PBE predicts that the (11-20) surface of SrZn2Sb2 [P-3m1] (9.1 Å film) has a mean distance to the nearest neighbour of 2.812 Å, a distance between the film's outermost nuclei of 7.278 Å and a shortest distance between two atoms of 2.663 Å.

PBE gives the (110) surface plane of MoSi2-type Ti2Zn (8.5 Å slab) a mean distance to the nearest neighbour of 2.719 Å, a distance between the film's outermost nuclei of 6.467 Å and a shortest distance between two atoms of 2.698 Å.

rev-vdW-DF2 gives a 2D sheet of Cl1 In2 Sb1 [P-6m2, No. 187] (number of layers: 2) a mean distance to the nearest neighbour of 2.823 Å, a height between the outermost atoms of 10.27 Å and a mean spacing of the layers of 6.551 Å.

PBEsol gives the (100) surface of CoNiB2 [Pmn21] (7.4 Å film) a mean distance to the nearest neighbour of 1.920 Å, a distance between the film's outermost nuclei of 5.886 Å and a shortest distance between two atoms of 1.773 Å.

PBE gives the (110) surface plane of ordered CsAuBr1.5Cl1.5 [Fmm2, No. 42] (12.0 Å slab) (remark: doubtful: the k-mesh, or the interpolation on it, may be too coarse) a mean distance to the nearest neighbour of 2.660 Å and a shortest distance between two atoms of 2.329 Å.

PBEsol predicts that the (11-20) surface plane of Cd1 Mg1 O3 Zn1 [P3m1, No. 156] (10.0 Å slab) has a mean distance to the nearest neighbour of 1.966 Å, a distance between the film's outermost nuclei of 8.960 Å and a shortest distance between two atoms of 1.841 Å.

PBEsol predicts that the (100) surface plane of N5 Sc4 Y1 [C2/m, No. 12] (18.6 Å slab) has a mean distance to the nearest neighbour of 2.161 Å, a distance between the film's outermost nuclei of 17.15 Å and a shortest distance between two atoms of 2.007 Å.

PBEsol predicts that the (010) surface plane of La2 Li1 O6 Ta1 [P2_1/c, No. 14] (8.6 Å slab) has a mean distance to the nearest neighbour of 2.019 Å, a distance between the film's outermost nuclei of 7.768 Å and a shortest distance between two atoms of 1.860 Å.

PBEsol predicts that the (010) surface plane of Bi1 Ga1 In2 Sb2 [Imm2, No. 44] (4.6 Å slab) has a mean distance to the nearest neighbour of 2.737 Å, a distance between the film's outermost nuclei of 3.924 Å and a shortest distance between two atoms of 2.698 Å.

PBE predicts that the (11-20) surface plane of ordered ZnS0.5Se0.5 [P3m1, No. 156] (4.0 Å slab) has a mean distance to the nearest neighbour of 2.314 Å, a distance between the film's outermost nuclei of 2.513 Å and a shortest distance between two atoms of 2.260 Å.

r2SCAN gives the (110) surface of TiFe [Pm-3m] (12.4 Å film) a mean distance to the nearest neighbour of 2.492 Å, a distance between the film's outermost nuclei of 10.45 Å and a shortest distance between two atoms of 2.395 Å.

PBE gives a thin (110)-oriented layer of ZrS (zirconium monosulfide) (~8 Å thick, outermost S replaced by P) a mean distance to the nearest neighbour of 2.509 Å, a height between the outermost atoms of 5.598 Å and a distance from a replaced site to the nearest atom of the rest of the film of 2.582 Å.